Calculated properties

DD-r2SCAN run on 4H-carborundum in P6_3mc, F(C)–Ge(Si), ground-state configuration in each charge state (remark: not checked against measurements) finished: transition level above valence band (+1/0) = 2.99 eV, pressure coefficient of the transition level's height above the valence band (+1/0) = 12 meV/GPa, pressure coefficient of the transition level's depth below the conduction band (+1/0) = -9 meV/GPa
DD-RSH-CAM run on alpha-bismuth triselenide, C(i) (remark: a charge may not be stable; a lower state may be missing; spin-orbit coupling matters here, and is left out; this method missed its lab check) finished: transition level above valence band (0/-2) = 0.64 eV, transition level below conduction band (0/-2) = 0.10 eV
HSE06 on r2SCAN geometries run on interstitial Ag in amorphous Ga2O3, ground-state site in each structural model, averaged over models (remark: not checked against measurements; a learned potential made the glass) finished: transition level above valence band (+2/+1) = 0.93 eV
HSE06 run on Al1 Ga3 P4 in P-43m, K(Al), alloy with an ordered atomic arrangement finished: transition level above valence band (-1/-2) = 1.24 eV, transition level below conduction band (-1/-2) = 1.05 eV
DD-r2SCAN run on diamond cubic elemental silicon in Fd-3m, Sb(Si)–C(i), total spin moment of 0 μB in the +1 charge state and 1 μB in the 0 charge state finished: transition level above valence band (+1/0) = 0.59 eV, transition level below conduction band (+1/0) = 0.56 eV
G0W0 from r2SCAN + r2SCAN relaxation energies run on Al7BN8 in Cm, Pt on Al's site, an ordered alloy, on the 4b site with 4 N neighbours at a mean 1.90 Å (remark: spin-orbit coupling matters here, and is left out; less sure for a partly filled d or f shell; an unsure finite-size correction; the host's gap may be too narrow; not converged with the cell's size; not checked against measurements) finished: transition level above valence band (-2/-3) = 3.74 eV
DD-r2SCAN run on quartz (silicon dioxide) in P3_221, C(O)–Li(i), total spin moment of 0 μB in the +3 charge state and 1 μB in the +2 charge state (remark: the same atoms are lower as another defect; one charge is never the lowest (negative U); the pair isn't bound at some charges; an unsure charge correction) finished: transition level above valence band (+3/+2) = 2.91 eV, transition level below conduction band (+3/+2) = 7.67 eV
r2SCAN+rVV10 on r2SCAN geometries run on interstitial Mn in amorphous HfO2, ground-state site in each structural model, averaged over models (remark: not checked against measurements; a learned potential made the glass) finished: transition level above valence band (+4/+3) = 0.61 eV, transition level above valence band (+3/+2) = 1.54 eV
G0W0 from r2SCAN + r2SCAN relaxation energies run on cubic dysprosium(III) oxide, Ni(i) (remark: a lower state may be missing; less sure for a partly filled d or f shell; the host's gap may be too narrow; not converged with the cell's size; not checked against measurements) finished: transition level above valence band (+1/0) = 3.75 eV
HSE06 run on sapphire (aluminium oxide), Hf(Al)–Mg(Al), ground-state configuration in each charge state (remark: not checked against measurements) finished: transition level above valence band (+1/0) = 0.38 eV, pressure coefficient of the transition level's height above the valence band (+1/0) = -7 meV/GPa, pressure coefficient of the transition level's depth below the conduction band (+1/0) = 58 meV/GPa
r2SCAN+rVV10 with HSE06 band edges run on Al4 As1 Sb3 in P-43m, Mn(Al), alloy with an ordered atomic arrangement (remark: not converged with the cell's size; spin-orbit coupling matters here, and is left out; less sure for a partly filled d or f shell; this method missed its lab check) finished: transition level above valence band (0/-1) = 0.37 eV, transition level below conduction band (0/-1) = 1.05 eV
HSE06 run on monoclinic zirconium oxide in P2_1/c, Y(Zr)–Y(Zr), ground-state configuration in each charge state (remark: the pair may not be bound; its two charges lie on unlike sites or axes; not checked against measurements) finished: transition level above valence band (0/-2) = 1.17 eV, pressure coefficient of the transition level's height above the valence band (0/-2) = 5 meV/GPa, pressure coefficient of the transition level's depth below the conduction band (0/-2) = -8 meV/GPa
HSE06 run on monoclinic HfO2 in P21/c, interstitial W, net spin 0 μB at charge +4 and 1 μB at charge +3 (remark: the spin is unsure; an unsure charge correction) finished: transition level above valence band (+4/+3) = 2.37 eV, transition level below conduction band (+4/+3) = 3.35 eV
HSE06 run on wurtzite gallium(III) nitride, Cd(Ga)–F(i), ground-state configuration in each charge state (remark: the spin is unsure; not checked against measurements) finished: transition level above valence band (0/-1) = 0.95 eV, pressure coefficient of the transition level's height above the valence band (0/-1) = -18 meV/GPa, pressure coefficient of the transition level's depth below the conduction band (0/-1) = 56 meV/GPa
HISS run on β-trisilicon tetranitride, C(Si), total spin moment of 1 μB in the -1 charge state and 0 μB in the -2 charge state (remark: one charge is never the lowest (negative U); this method missed its lab check) finished: transition level above valence band (-1/-2) = 4.83 eV, transition level below conduction band (-1/-2) = 1.79 eV
DD-RSH-CAM run on cristobalite-like germanium(IV) selenide in I-42d, Au(Ge) (remark: spin-orbit coupling matters here, and is left out; less sure for a partly filled d or f shell; a charge may not be stable) finished: transition level above valence band (+3/+2) = 0.03 eV, transition level below conduction band (+3/+2) = 2.82 eV
r2SCAN+rVV10 run on F on S's site in free-standing monolayer SnS (puckered) (remark: such values missed their lab check) finished: transition level above valence band (-1/-2) = 2.28 eV, transition level below conduction band (-1/-2) = -0.41 eV, transition level relative to the vacuum level (-1/-2) = -2.67 eV, transition level above valence band (+1/-1) = 1.30 eV, transition level below conduction band (+1/-1) = 0.57 eV, transition level relative to the vacuum level (+1/-1) = -3.65 eV
HISS run on beta-gallia, C(O)–v(O), O sites with 3 Ga ligands, mean bond length 1.91 Å, and 4 Ga ligands, mean bond length 2.01 Å, net spin moment 1 μB when the charge is +1 and 0 μB when it is 0, metastable geometry at charge +1 (remark: one charge is never the lowest (negative U); this method missed its lab check) finished: transition level above valence band (+1/0) = 3.03 eV, transition level below conduction band (+1/0) = 2.36 eV
r2SCAN+rVV10 with HSE06 band edges run on stibnite antimony(III) sulfide in Pnma, Ti(i) (remark: a lower state may be missing; less sure for a partly filled d or f shell; the guest may have taken a host atom's site) finished: transition level above valence band (+3/0) = 1.13 eV, transition level below conduction band (+3/0) = 0.69 eV
r2SCAN run on diamond-cubic germanium, C(Ge)–v(Ge), ground-state configuration in each charge state (remark: the spin is unsure) finished: transition level above valence band (-1/-2) = 0.30 eV, pressure coefficient of the transition level's height above the valence band (-1/-2) = -2 meV/GPa, pressure coefficient of the transition level's depth below the conduction band (-1/-2) = 49 meV/GPa
HSE06 run on zinc-blende AlAs in F-43m, vacancy of As, net spin 1 μB at charge 0 and 0 μB at charge -1 (remark: one charge is never the lowest (negative U)) finished: transition level above valence band (0/-1) = 1.20 eV, transition level below conduction band (0/-1) = 0.88 eV
DD-RSH-CAM run on HfZrO4 (hafnium zirconate) in P-1, Mn(i), alloy with an ordered atomic arrangement (remark: a lower state may be missing; less sure for a partly filled d or f shell; this method missed its lab check) finished: transition level above valence band (+3/+2) = 3.35 eV, transition level below conduction band (+3/+2) = 3.18 eV, transition level above valence band (+2/+1) = 4.34 eV, transition level below conduction band (+2/+1) = 2.18 eV, transition level above valence band (+1/0) = 5.37 eV, transition level below conduction band (+1/0) = 1.15 eV
HSE06 run on interstitial O in amorphous InGaZnO4 of low density (5.53 g/cm³), at a site where it rests at charge 0 as a peroxide ion, with O bonded to Zn at 1.96 Å, In at 2.13 Å, and O bonded to In at 2.18 Å, In at 2.24 Å, In at 2.33 Å (remark: a learned potential made the glass; not checked against measurements, and a related check on crystals missed; one site in one model; includes a lasting rearrangement of the glass) finished: transition level above valence band (0/-2) = 1.66 eV
HSE06 + a hydrogenic model with r2SCAN's band mass run on zinc-blende cadmium(II) telluride, Br(Te) (remark: spin-orbit coupling matters here, and is left out; this method missed its lab check) finished: transition level above valence band (+1/0) = 1.56 eV, transition level below conduction band (+1/0) = 0.01 eV [experiment: CdTe (F-43m): defect level below the conduction band 25 meV, or 0.025 eV (for Br, donor, halogen on Te site, electron trap depth, transient EBC)]